With PBEsol+DMFT, we obtain for CoPd3 (P4/mmm) (ε_biax = -2% in the (001) plane) a largest lasting moment of a d shell in the paramagnet of 1.853 μB and a largest instantaneous moment of a d shell of 1.997 μB.
Calculations on MoTa3W2 (P4/mmm) with PBEsol+DMFT yield a largest lasting moment of a d shell in the paramagnet of 0.111 μB, a largest instantaneous moment of a d shell of 1.726 μB and a mass enhancement of the quasiparticles of 1.020.
Calculations on B4NiZr (Cmmm) with PBEsol+DMFT yield a largest lasting moment of a d shell in the paramagnet of 0.075 μB, a largest instantaneous moment of a d shell of 1.073 μB and a mass enhancement of the quasiparticles of 1.143.
Calculations on CuNi (Amm2) (in the unit cell of RhCu) with PBEsol+DMFT yield a largest lasting moment of a d shell in the paramagnet of 0.420 μB, a largest instantaneous moment of a d shell of 1.025 μB and a mass enhancement of the quasiparticles of 2.764.
With PBEsol+DMFT, we obtain for Co5Nb (F-43m) (pressure: 6 GPa) a largest lasting moment of a d shell in the paramagnet of 1.301 μB, a largest instantaneous moment of a d shell of 1.751 μB and a mass enhancement of the quasiparticles of 2.518.
With PBEsol+DMFT, we obtain for HfS3Se5V3 (P3m1) a largest lasting moment of a d shell in the paramagnet of 0.906 μB, a largest instantaneous moment of a d shell of 1.976 μB and a mass enhancement of the quasiparticles of 1.814.
Calculations on CsCl-type MnPd with PBEsol+DMFT (remark: not the ground state) yield a largest lasting moment of a d shell in the paramagnet of 3.978 μB and a largest instantaneous moment of a d shell of 4.054 μB.
Calculations on FeMn2Pt9 (P-3m1) with PBEsol+DMFT yield a largest lasting moment of a d shell in the paramagnet of 3.953 μB and a largest instantaneous moment of a d shell of 4.061 μB.
With PBEsol+DMFT, we obtain for CoIrNb2Si4Zr2 (C222) a largest lasting moment of a d shell in the paramagnet of 0.534 μB, a largest instantaneous moment of a d shell of 1.729 μB and a mass enhancement of the quasiparticles of 1.290.
With PBEsol+DMFT, we obtain for 1T-NbTe2 (P-3m1) (+0.75% uniaxial strain along [11-20]) a largest lasting moment of a d shell in the paramagnet of 0.220 μB, a largest instantaneous moment of a d shell of 1.773 μB and a mass enhancement of the quasiparticles of 1.155.
With PBEsol+DMFT, we obtain for MnO6Pd2Pt (Cmmm) (ε_biax = +1.5% in the (001) plane) a largest lasting moment of a d shell in the paramagnet of 4.764 μB and a largest instantaneous moment of a d shell of 4.790 μB.
Calculations on InNbTi2 (Fm-3m) with PBEsol+DMFT yield a largest lasting moment of a d shell in the paramagnet of 0.135 μB, a largest instantaneous moment of a d shell of 1.697 μB and a mass enhancement of the quasiparticles of 1.176.
Calculations on CrF4Rb2 (I4/mmm) with PBEsol+DMFT yield a largest lasting moment of a d shell in the paramagnet of 3.933 μB and a largest instantaneous moment of a d shell of 3.957 μB.
Calculations on AlCNbZr (P-6m2) with PBEsol+DMFT yield a largest lasting moment of a d shell in the paramagnet of 0.037 μB, a largest instantaneous moment of a d shell of 1.694 μB and a mass enhancement of the quasiparticles of 1.029.
Calculations on T′-lanthanum cuprate (ε_biax = -0.75% in the (100) plane) with PBEsol+DMFT yield a largest lasting moment of a d shell in the paramagnet of 0.156 μB, a largest instantaneous moment of a d shell of 0.731 μB and a mass enhancement of the quasiparticles of 1.472.
With PBEsol+DMFT, we obtain for MgMoN2 (P63/mmc) (ε_biax = +3% in the (10-10) plane) a largest lasting moment of a d shell in the paramagnet of 0.028 μB and a largest instantaneous moment of a d shell of 1.657 μB.
Calculations on BaCoLa2 (R3m) with PBEsol+DMFT yield a largest lasting moment of a d shell in the paramagnet of 0.063 μB, a largest instantaneous moment of a d shell of 1.384 μB and a mass enhancement of the quasiparticles of 1.028.
With PBEsol+DMFT, we obtain for FeLuO6Sr2 (Fm-3m) (remark: not the ground state) a largest lasting moment of a d shell in the paramagnet of 2.872 μB and a largest instantaneous moment of a d shell of 3.134 μB.
With PBEsol+DMFT, we obtain for ErFe2Si2 (I4/mmm) a largest lasting moment of a d shell in the paramagnet of 0.397 μB, a largest instantaneous moment of a d shell of 1.720 μB and a mass enhancement of the quasiparticles of 1.457.
With PBEsol+DMFT, we obtain for C2Nb2Ta (Immm) a largest lasting moment of a d shell in the paramagnet of 0.050 μB, a largest instantaneous moment of a d shell of 1.677 μB and a mass enhancement of the quasiparticles of 1.048.
Calculations on CrB (Cmcm) with PBEsol+DMFT yield a largest lasting moment of a d shell in the paramagnet of 0.212 μB, a largest instantaneous moment of a d shell of 1.865 μB and a mass enhancement of the quasiparticles of 1.255.
Calculations on V (Im-3m) with PBEsol+DMFT yield a largest lasting moment of a d shell in the paramagnet of 0.336 μB, a largest instantaneous moment of a d shell of 1.929 μB and a mass enhancement of the quasiparticles of 1.353.
With PBEsol+DMFT, we obtain for Ru2O5 (C2/m) a largest lasting moment of a d shell in the paramagnet of 0.177 μB, a largest instantaneous moment of a d shell of 1.671 μB and a mass enhancement of the quasiparticles of 1.208.
Calculations on Cu7V (Fm-3m) with PBEsol+DMFT yield a largest lasting moment of a d shell in the paramagnet of 2.906 μB and a largest instantaneous moment of a d shell of 3.200 μB.
Calculations on Co2Al3Si (Pn-3m) with PBEsol+DMFT yield a largest lasting moment of a d shell in the paramagnet of 0.122 μB, a largest instantaneous moment of a d shell of 1.290 μB and a mass enhancement of the quasiparticles of 1.219.
With PBEsol+DMFT, we obtain for HfMnRhRu (F-43m) a largest lasting moment of a d shell in the paramagnet of 3.874 μB and a largest instantaneous moment of a d shell of 3.990 μB.
With PBEsol+DMFT, we obtain for D019 Co3W (P63/mmc) a largest lasting moment of a d shell in the paramagnet of 0.236 μB, a largest instantaneous moment of a d shell of 1.462 μB and a mass enhancement of the quasiparticles of 1.519.
With PBEsol+DMFT, we obtain for Mg5NiO6 (C2/m) a largest lasting moment of a d shell in the paramagnet of 1.884 μB and a largest instantaneous moment of a d shell of 1.913 μB.
With PBEsol+DMFT, we obtain for HfTiTe6 (Pm) a largest lasting moment of a d shell in the paramagnet of 0.000 μB, a largest instantaneous moment of a d shell of 1.579 μB and a mass enhancement of the quasiparticles of 1.038.
With PBEsol+DMFT, we obtain for CCo2RuSc (P4/mmm) a largest lasting moment of a d shell in the paramagnet of 0.350 μB, a largest instantaneous moment of a d shell of 1.486 μB and a mass enhancement of the quasiparticles of 1.705.
With PBEsol+DMFT, we obtain for NbW3 (Fm-3m) a largest lasting moment of a d shell in the paramagnet of 0.067 μB, a largest instantaneous moment of a d shell of 1.694 μB and a mass enhancement of the quasiparticles of 1.015.
Calculations on MgNbVO2F8 (Cm) (+3.6% uniaxial strain along [100], other dimensions held) with PBEsol+DMFT yield a largest lasting moment of a d shell in the paramagnet of 0.000 μB and a largest instantaneous moment of a d shell of 1.374 μB.